Compound	Case	Functional	Remark	Shortest nonbonded distance from F of the adsorbed species to Ti of the substrate surface [angstrom]	Maximum adsorption-induced C–F bond length change [angstrom]	Maximum adsorption-induced C–H bond length change [angstrom]
CH2F2 on hydroxylated anatase TiO2(001) with 4.7 terminal OH per nm²	not dissociated, surface concentration 0.78E14 cm-2	r2SCAN+rVV10	the real surface's reconstruction is left out	3.12	0.019	-0.002